DFT results

Measurements on Nb (Im-3m) find a bulk modulus of 163.78 GPa (298 K). rev-vdW-DF2 gives body-centered cubic Nb a bulk modulus of 177 GPa.